Simulation summary

- amorphous oxide of Ga and Zn in the atomic ratio 2:1, O atom (bonded to 3 Ga; 2.79 Å from the defect) at an O vacancy (charge +2; the missing O was bonded to 2 Ga and 1 Zn; nearest metals Ga at 1.9 Å, Ga at 2.2 Å, Zn at 2.5 Å, Ga at 3.4 Å and Ga at 3.5 Å): DFT-r2SCAN (remark: not checked against measurements; a learned potential made the glass; without the cell's charged background, about 0.2 eV higher per unit of positive charge; with the core hole its sign may differ) ΔEB(O 1s, initial state) with respect to the pristine-film O average 0.55 eV, initial-state O 1s core-level binding energy shift relative to the same atom in the defect-free structure 0.14 eV
- one adsorbed Ti atom on an Ir(100) substrate: DFT-PBEsol (remark: the same calculation in r2SCAN+rVV10 missed its lab check on metal adatoms) adsorption energy referenced to the isolated gas-phase atom (negative if bound) -7.986 eV
- rutile GeO2 [P42/mnm], N on O's site next to Si on Ge's site, charge 0, spin 1/2, about C2v symmetry, nucleus: N with 1 Si at 1.89 Å and 2 Ge at 1.93 Å, part of the defect and with the most spin: PBEsol on HSE06 geometries ¹⁴N Fermi contact hyperfine constant 23.9 MHz, nitrogen-14 anisotropic hyperfine parameter (A∥ − a)/2 37.3 MHz, ¹⁴N nuclear quadrupole coupling constant 3.07 MHz, local spin population from Voronoi analysis 0.791 electrons
- amorphous oxide with a metal composition of In:Ga:Zn = 2:1:3, O atom (bonded to 2 In and 2 Zn; 3.97 Å from the defect) at interstitial H (charge -1; as H on metal; nearest metals Zn at 1.6 Å, Zn at 1.7 Å, Ga at 2.5 Å, Zn at 2.5 Å and Ga at 3.0 Å): LAK on r2SCAN geometries (remark: such values missed their lab check; a learned potential made the glass; usually not the lowest form at this charge) ¹⁷O NMR quadrupolar coupling parameter C_Q 2.91 MHz
- the reaction SiHCH3* → SiCH3* + H* on Mo/Si-terminated tetragonal MoSi2(110): rev-vdW-DF2 (remark: not checked against measurements) ΔEr (each adsorbed species calculated separately) 0.13 eV
- reaction Rh(EtCp)(cod)* → Rh(cyclo[C(CHCH3)CHCHCHCH])(cod)* + H* on Rh(211) precovered with 7.9 NH per nm², 1.78 nm² cell, cod: 1,5-cyclooctadiene: optB88-vdW//rev-vdW-DF2 (remark: the same calculation in rev-vdW-DF2 missed its lab check on clean surfaces' barriers; any barrier to entering the layer is left out) transition-state energy referenced to the vapour-phase reactant -0.32 eV
- gallium antimonide (GaSb) [F-43m, cubic], coherent twin boundary with (111) as the twin plane, rotation twin, repeat distance 36 Å along the normal: HSE06 on r2SCAN geometries (remark: not checked against measurements) calculated energy gap Eg of the pristine crystal (no fault) 0.764 eV
- Ti2CN [I4_1/amd, tetragonal], Ni diffusion via vacancies, ordered compound, not a random alloy, X_Ti–V_Ti pair (X = migrating atom): optB86b-vdW on r2SCAN geometries (remark: not checked against measurements; activation energies built on it missed their lab check) Em along [010] 3.34 eV, Em (3D), upper bound 3.34 eV, energy of the highest solute–vacancy exchange transition state above the lowest-energy solute–vacancy pair 1.11 eV
- C on Ga's site with added H near the interface of Al2O3 on GaN(0001), in the GaN, 5.9 Å away from interface 1 with Al2O3, gallium face (0001): DFT-r2SCAN (remark: one site in one model; not checked against measurements) energy to release H into an interstitial site 5.1 Å into GaN, Fermi level at the GaN conduction-band minimum 2.86 eV
- diffusion of the interstitial C along the coincidence interface of tetragonal MoSi2(110) with β-Si3N4(0001), coincidence-site match of 3:1 surface cells, θ = 29.9°, Si3N4 strain 3.1%, 2.8%: RPBE (remark: the same calculation in r2SCAN missed its lab check; an idealized interface) segregation energy relative to the same defect in bulk MoSi2 (negative = favourable) -4.38 eV
- (101) surface of α-cristobalite SiO2 with a single-silanol density of 4.9 nm⁻², N atom (in Cl3H2NTa; bonded to 2 H and Ta) of the adsorbed product of the step O-TaCl4* + NH3 → O-TaCl3(NH2)* + HCl (earlier: TaCl5 binds at O-H and loses Cl as HCl), surface concentration Γ = 0.61 nm⁻²: PBEsol ΔSCF on r2SCAN+rVV10 geometries (remark: its lab check passed, but had no case like this; the product may have lower forms) N 1s core ionization energy (relative to the vacuum level of the surface with no adsorbate, calibrated using one experimental peak) 404.53 eV
- aqueous-phase GaCl2(H2O)-NHGa(OH)2(H2O), initial state, bond at the dash not yet attacked: B3LYP-D4/C-PCM gallium–nitrogen separation along the bond to the leaving group 1.967 Å
- wurtzite-type AlN with zinc substituted on 16.7% and hafnium on 16.7% of the cation sites, (0001) film with εxx = εyy = -3% in the film plane, one Al32Zn8Hf8N48 SQS supercell, all dipoles reversed together via the layered hexagonal structure: DFT-PBEsol (remark: not checked against measurements) polarization reversal barrier 488.7 meV per formula unit, energy of the switched state relative to the initial state, with the dopant sites unchanged -7.6 meV per formula unit, c-axis spontaneous polarization, half the polarization change on switching 137.0 μC/cm2
- calcium fluoride (CaF2) [Fm-3m, cubic], Pb replacing Ca: DFT-r2SCAN (remark: the spin is unsure) μ_Pb in the PAW sphere at defect charge state q = -3 0.28 Bohr magnetons
- monoclinic zirconium dioxide, Se replacing O, oxygen site having 3 zirconium neighbours, mean distance 2.09 Å, excess of spin-up over spin-down worth 1 μB at charge +1 and 0 μB at charge 0: DD-r2SCAN (remark: it has rearranged away from the named sites; one charge is never the lowest (negative U)) configuration-coordinate difference ΔQ between the q = +1 and q = 0 equilibrium geometries 3.07 amu^½ Å, max. atomic displacement, +1/0 0.27 Å
- amorphous oxide with a metal composition of In:Ga:Zn = 1:4:1, O atom (bonded to 3 Ga; 2.97 Å from the defect) at an O vacancy (charge +2; the missing O was bonded to 3 Ga; nearest metals Ga at 2.3 Å, Ga at 2.3 Å, Ga at 2.9 Å, Zn at 3.0 Å and Ga at 3.0 Å): DFT-r2SCAN (remark: not checked against measurements; a learned potential made the glass; includes a lasting rearrangement of the glass; without the cell's charged background, about 0.2 eV higher per unit of positive charge; with the core hole its sign may differ) ΔEB(O 1s, initial state) with respect to the pristine-film O average 0.14 eV, initial-state O 1s core-level binding energy shift relative to the same atom in the defect-free structure 0.01 eV
- zinc-blende GaP [F-43m], interstitial Ga, net spin 0 μB at charge +3 and 1 μB at charge +2: DD-r2SCAN + one-dimensional multiphonon theory with HSE06 coupling (remark: other routes probably dominate; such values missed their lab check badly, and real capture can be far faster) direct multiphonon-emission cross section for valence-band hole capture at 300 K, q = +2 4.4e-22 cm²
- free-standing SnO2 in the rutile structure (P42/mnm, (110) slab, thickness = 6 cation layers), 2×1 supercell, non-passivated, 1 Zn_Sn and 1 V_O in each 43 Å² cell, dopants placed in the interior (middle) layers: LDA on r2SCAN+rVV10 geometries (remark: not checked against measurements) solution energy (taking up wurtzite ZnO and giving off rutile SnO2) 2.242 eV per Zn, magnitude of the doping-induced change in the vacuum-level step 0.00 eV
- gaseous ZnCl2(NHMe2), name: dichloro(dimethylamine)zinc: binary-encounter-Bethe (BEB) theory on G0W0 levels//ωB97X-D3(BJ) (remark: not checked against measurements) Maxwellian-averaged ionization rate coefficient at an electron temperature of 2 eV 3.7e-16 m³/s, Maxwellian-averaged ionization rate coefficient at an electron temperature of 3 eV 3.2e-15 m³/s, Maxwellian-averaged ionization rate coefficient at an electron temperature of 5 eV 2.2e-14 m³/s, Maxwellian-averaged ionization rate coefficient at an electron temperature of 10 eV 1.2e-13 m³/s
- the reaction SiH2Br2* → SiHBr2* + H* on Si-terminated ZrSi2(021) (axes c < a < b): harmonic transition-state theory on r2SCAN+rVV10//rev-vdW-DF2 (remark: the same calculation in rev-vdW-DF2 missed its lab check on barriers) log10(kf/s⁻¹) at 200 °C 11.9, log10(kf/s⁻¹) at 300 °C 12.1, log10(kf/s⁻¹) at 400 °C 12.2, log10(k_rev/s⁻¹) at 300 °C, per site at unit coverages -0.3, log10 of the reaction probability per incident gas molecule at 300 °C -0.5
- β-ZrF4(100) plus one ZrF4 formula unit, reaction Zr* + 4 F* + SiH4(g) → ZrHF3(g) + SiH3F(g) at the added Zr atom (originally bonded to 6 F), 1.54 nm² supercell: ωB97M-V//r2SCAN+rVV10 (remark: r2SCAN+rVV10 missed its lab check on which materials etch) overall reaction energy per removed atom 3.05 eV
- an extra Al atom in amorphous GeS2, Fermi level at mid-gap: DFT-r2SCAN (remark: not checked against measurements; a learned potential made the glass; the cell was lower at charge 0, which isn't counted; the guest binds to a flaw of the glass in some cells) lowest-energy charge state 1 e
- bare GaAs(110), etch step COF2(g) → COF (on 1 As) + F (on 1 Ga) (COF2 breaking its C-F bond), 1.35 nm² cell: rev-vdW-DF2//r2SCAN+rVV10 (remark: not checked against measurements; the path starts from an adduct; the saddle covers only a later part of the step; the saddle covers only part of the step) reverse barrier 0.59 eV
- beta-Si3N4 [P63/m], C on Si's site next to Ti on Si's site, in its lowest form at each charge: DFT-HSE06 (remark: the supercell may bias an open shell's anisotropy; its two charges lie on unlike sites or axes; it may have changed its form; not checked against measurements) Fermi level above EV at which the stable charge state changes between 0 and -1, with -2% biaxial strain in the (001) plane 3.498 eV
- Si0.5Ge0.5(100)-(2×1), with one Cl on each dimer atom, one impact of a neutral 50 eV Ar atom, incident along the normal, aimed at a point 0.1 Å from the highest atom, which is Cl, on a line that passes 0.10 Å from Cl 2.0 Å above the top and 0.75 Å from Ge at the top, slab at 0 K, at the moment of the greatest force on the projectile: r2SCAN+rVV10 on r2SCAN geometries (remark: not checked against measurements; one trajectory, not a mean) E_pot relative to the resting slab plus the isolated projectile 26.45 eV
- amorphous In2O3, O atom (of a hydroxyl; neighbours In at 2.15 Å (which has 6 O), In at 2.25 Å (6 O), In at 2.27 Å (6 O); H at 0.992 Å; 0.99 Å from the defect) at interstitial H (charge +1; as a hydroxyl; nearest metals In at 2.6 Å, In at 2.6 Å, In at 2.6 Å, In at 2.7 Å and In at 2.8 Å): r2SCAN with a full core hole (remark: such values missed their lab check; a learned potential made the glass) chemical shift of the O K absorption edge onset vs. the same atom with the defect absent 2.17 eV, O K-edge XAS spectral centroid relative to that of the same atom in the absence of the defect 1.20 eV
- Cl_O defect in a-Ga-Zn-O (Ga/Zn = 1/2), avg. over sites: DD-PBE0 (remark: a learned potential made the glass; not checked against measurements; a lower hop is often missed; one hop doesn't show how mobile it is) lowest Em for one Cl hop, q = +1 1.92 eV
- the reactant complex of the gas-phase ligand exchange Al(CH3)2Cl + SnCl4 → Al(CH3)Cl2 + Sn(CH3)Cl3, singlet: PBE0-D3(BJ)//ωB97X-D3(BJ) (remark: not checked against measurements) enthalpy relative to the separated reactants at 298 K -40.9 kJ/mol
- amorphous oxide of In and Ga in the atomic ratio 1:1, O atom (bonded to 3 In and 1 Ga; to 2 In and 1 Ga without the defect; 2.74 Å from the defect) at an O vacancy holding two H (charge 0; as two H on metals; the missing O was bonded to 3 Ga; nearest metals Ga at 1.6 Å, Ga at 2.1 Å, Ga at 2.4 Å, In at 3.3 Å and Ga at 3.4 Å): HSE06 on r2SCAN geometries (remark: such values missed their lab check; a learned potential made the glass; includes a lasting rearrangement of the glass) ¹⁷O NMR quadrupolar coupling parameter C_Q 3.00 MHz
- a-Ir48Ta12N40, quenched from the melt: DFT-PBEsol (remark: some light atoms bonded to each other; its elements have begun to separate, so it may depend on the cell's size; not fully relaxed; a learned potential made the glass) typical Ta–Ta nearest-neighbor distance 3.13 Å, typical d(Ta–nearest N) 1.98 Å, typical d(Ta–nearest Ir) 2.74 Å, typical N–N nearest-neighbor distance 2.63 Å, typical d(N–nearest Ir) 1.99 Å, typical Ir–Ir nearest-neighbor distance 2.58 Å
- an O vacancy near the interface of amorphous HfO2 on monolayer WSe2, 2.5 Å into the amorphous HfO2 from interface 1, at a site bonded to 3 Hf: r2SCAN+rVV10 (remark: one site in one model; shallow levels aren't counted; the defect moves or rebonds away from this site; a lower structure may be missing) equilibrium defect charge for any Fermi-level position within the band gap of monolayer WSe2 2 e
- regular Si-Si bond with added F near the interface of Si4O5N2 on Si(001), z = 0.1 Å into amorphous Si4O5N2, with z = 0 at interface 2: HISS (remark: one site in one model; its depth differs with its charge; the same calculation in HSE06 missed its lab check) +1/0 CTL with respect to the VBM of Si 0.54 eV